Calculated properties

hydroxylated α-Al2O3(0001) surface with 15.3 bridging OH groups per nm², surface O atom (bonded to 2 Al, and to Al of the adsorbate; accepting an H bond from O; level with the adsorbate-free surface's top heavy atom) beside the adsorbed product of the step O-H* + AlMe3 → O-AlMe2* + CH4, at a coverage of 0.73/nm² by r2SCAN ΔSCF on r2SCAN+rVV10 geometries (remark: its lab check passed, but had no case like this; the product may have lower forms) => binding energy Eb of the oxygen 1s level with respect to the vacuum level of the surface without adsorbates (calibrated to one measured line) 533.79 eV, O 1s binding energy shift relative to the substrate peak -0.45 eV, initial-state term of ΔEB(O 1s) relative to the substrate line -0.77 eV, core-hole screening contribution to the O 1s BE shift relative to the substrate signal 0.32 eV
SiO2(101) (α-cristobalite, single SiOH: 4.9 nm⁻²), O atom (in C7H11HfO2; bonded to H and Hf; accepting an H bond from O, donating an H bond to O) of the adsorbed product of the step O-Hf(MeCp)2(OMe)* + H2O → O-Hf(MeCp)(OH)(OMe)* + MeCpH (earlier: Hf(MeCp)2Me(OMe) binds at O-H and loses Me as CH4), at a coverage of 0.61/nm² by PBEsol ΔSCF on r2SCAN+rVV10 geometries (remark: its lab check passed, but had no case like this; the product may have lower forms) => binding energy Eb of the oxygen 1s level with respect to the vacuum level of the surface without adsorbates (calibrated to one measured line) 537.31 eV, O 1s binding energy shift relative to the substrate peak -0.63 eV
amorphous HfO2 with 6.7 OH per nm², O atom (in ClMoO2; bonded to Mo) of the adsorbed product of the step O-H* + MoO2Cl2 → O-MoO2Cl* + HCl, coverage 0.84 per nm² by r2SCAN ΔSCF on r2SCAN+rVV10 geometries (remark: its lab check passed, but had no case like this; one small patch, and a learned potential made the glass; the product may have lower forms) => binding energy Eb of the oxygen 1s level with respect to the vacuum level of the surface without adsorbates (calibrated to one measured line) 535.34 eV, O 1s binding energy shift relative to the substrate peak 0.99 eV, initial-state term of ΔEB(O 1s) relative to the substrate line 1.13 eV, core-hole screening contribution to the O 1s BE shift relative to the substrate signal -0.14 eV
pristine Cu(111), O atom (bonded to 3 Cu of the surface) of reacted HO2 (split into OH (on Cu) and O (on Cu)), at a coverage of 1.14/nm² by r2SCAN ΔSCF on r2SCAN+rVV10 geometries (remark: other products may be lower) => O 1s core-electron binding energy (CEBE) from EF on a scale anchored to one measured line 528.65 eV
clean amorphous InGaZnO4 surface, O atom (bonded to Ru) of intact adsorbed RuO4, at a coverage of 0.86/nm² by HSE06 ΔSCF on r2SCAN+rVV10 geometries (remark: its lab check passed, but had no case like this; one small patch, and a learned potential made the glass; less sure, as electrons probably drifted into a level that the hole pulls down) => binding energy Eb of the oxygen 1s level with respect to the vacuum level of the surface without adsorbates (calibrated to one measured line) 537.59 eV, O 1s binding energy shift relative to the substrate peak 1.54 eV
Ru(0001), with a quarter layer of O in hcp hollows (2×2), O atom (bonded to C, and to Ru of the surface; one of 3 alike) of intact adsorbed W(CO)6, coverage 0.99 per nm² by RPBE ΔSCF on r2SCAN+rVV10 geometries (remark: its lab check passed, but had no case like this; at best metastable, as a reacted form is lower) => O 1s core-electron binding energy (CEBE) from EF on a scale anchored to one measured line 531.17 eV
OH-terminated m-ZrO2(-111) (4.5 bridging OH nm⁻²), surface O atom (bonded to 2 H and Zr; donating an H bond to O; 0.9 Å above the adsorbate-free surface's top heavy atom) beside reacted hexafluoroacetylacetone (enol) (split into C5HF6O2 (on Zr) and H (on O)), at a coverage of 0.75/nm² by HSE06 ΔSCF on r2SCAN+rVV10 geometries (remark: its lab check passed, but had no case like this; other products may be lower) => binding energy Eb of the oxygen 1s level with respect to the vacuum level of the surface without adsorbates (calibrated to one measured line) 538.83 eV, O 1s binding energy shift relative to the substrate peak 4.20 eV
Si(100)-(2×1), with one OH and one H on each dimer, and every OH on the same side of the row, surface O atom (bonded to Si, and to Mo of the adsorbate; level with the adsorbate-free surface's top heavy atom; one of 2 alike) beside the adsorbed product of the step O-H* + O-MoO2Cl* → (O)2MoO2* + HCl (earlier: MoO2Cl2 binds at O-H and loses Cl as HCl), coverage 0.85 per nm² by PBEsol ΔSCF on r2SCAN+rVV10 geometries (remark: its lab check passed, but had no case like this; the product may have lower forms; less sure, as electrons probably drifted into a level that the hole pulls down) => binding energy Eb of the oxygen 1s level with respect to the vacuum level of the surface without adsorbates (calibrated to one measured line) 535.79 eV